PET-OMat-S (machine-learned potential) gives ZnCd3Te4 in P-43m a formation energy of -0.46 eV atom⁻¹.